First-principles data

Compound  Symmetry  Case  Functional  Remark  Result
orthorhombic Rh-Cu compound RhCu  Cmmm  -  DFT-PBEsol  -  energy of formation 0.16 eV per atom
gallium monosulfide (GaS)  -  atomically thin sheet, +1.2% biaxial strain in its plane  DFT-PBE  -  electron affinity 4.25 eV
TaNbV2O10  Pm  -  HSE03  -  calculated band gap 2.63 eV
orthorhombic Mg$_4$HfTiSe$_8$ (magnesium hafnium titanium selenide)  P222$_1$  -  DFT (r2SCAN)  -  hole mass (harmonic mean over directions) 0.597 m_e
zincochromite (zinc chromite)  -  no spin  DFT (r2SCAN)  -  calculated band gap 0.00 eV
tetragonal Sr$_3$MnO$_5$ (strontium manganese oxide)  I4/mcm  -  PBE+U  -  calculated gap between filled and empty bands at the mesh's k-points, which can be wider than the band gap (0 if under 0.1 eV) 1.21 eV
orthorhombic Al1 N2 P1  Pmma  -  rev-vdW-DF2  -  volume 11.7 Å³ per atom
tetragonal PbTiN$_2$ (lead titanium nitride)  P4/nmm  -  DFT (r2SCAN)  -  lattice constant a 3.889 Å; lattice constant c 7.627 Å; density 8.150 g/cm³; mean distance to the nearest neighbour 2.055 Å
orthorhombic Ti-Ta-Nb-Ru compound TiTa$_2$NbRu$_4$  Cmmm  -  DFT-PBE  -  calculated band gap 0.00 eV
zirconium(IV) selenide (ZrSe$_2$)  -  atomically thin sheet, +6% uniaxial strain in its plane, at right angles to a shortest lattice vector  GFN1-xTB (tight binding)  -  energy relative to the unstrained cell 20.22 meV/atom; uniaxial stress, positive in tension 2.417 N/m
orthorhombic As1 Nb1 O4  Cmmm  -  DFT-PBEsol  doubtful  mean electronic relative permittivity 15.64; long-wavelength refractive index (mean over directions) 3.955
TaNbP2  P3m1  -  DFT (r2SCAN)  doubtful: it includes the strain energy of another functional's geometry  energy of formation -0.20 eV per atom
orthorhombic calcium digermanide (CaGe$_2$)  Cmmm  -  MACE-MPA-0 (machine-learned potential)  doubtful: it relaxed to a cell whose proportions differ from the given one's by over 8%  energy relative to the R-3m structure 82.01 meV/atom
hexagonal TiMo$_3$Te$_8$ (titanium molybdenum telluride)  P$\bar{6}$m2  -  r2SCAN+rVV10  -  density of states within about 0.4 eV of the Fermi level 0.218 states/eV per atom
InGa2As3  I-4m2  +2.4% biaxial strain in the (001) plane  DFT-PBEsol  -  volume 25.0 Å³ per atom
InGaAl₂N₄  Cm  ε_[010] = +2.4%, uniaxial  SevenNet-l3i5 (machine-learned potential)  -  energy relative to the unstrained cell 4.920 meV/atom; uniaxial stress, positive in tension 5.373 GPa
rhombohedral ordered Ga$_{0.5}$Al$_{0.5}$P  R3m  -  DFT (LDA)  doubtful: it includes the strain energy of another functional's geometry  energy of formation -0.51 eV per atom
AsI3  -  sheet  DFT-PBEsol  -  lattice constant a 7.080 Å; mean distance to the nearest neighbour 2.845 Å; height between the outermost atoms 3.322 Å; shortest distance from As to its first shell of neighbours 2.845 Å; longest distance from As to its first shell of neighbours 2.845 Å
AgInBi  Imm2  -2% uniaxial strain along [010]  DFT (r2SCAN)  -  volume 25.0 Å³ per atom
tetragonal Cd2 O6 Si1 Ti1  P4/mmm  -  DFT-PBE  doubtful: the gap is so narrow that the bands may be inverted  mean electron mass 0.20 electron masses
monoclinic Al-Ag-Sn compound Al$_3$AgSn  Cm  -  PET-OMat-S (machine-learned potential)  -  energy of formation 0.08 eV per atom
cubic Cs$_2$CdPbF$_6$ (cesium cadmium lead fluoride)  Fm$\bar{3}$m  -  DFT (LDA)  -  volume 18.9 Å³ per atom
monoclinic GaBiTe$_4$ (gallium bismuth telluride)  P2/m  -  PBE+D3(BJ)  -  energy of formation -0.02 eV per atom
cubic Ba1 O6 Sr1 Ti1 Zr1  F$\bar{4}$3m  -0.8% biaxial strain in the (001) plane  DFT-PBEsol  -  energy relative to the unstrained cell 2.085 meV/atom; mean in-plane stress, positive in tension -3.099 GPa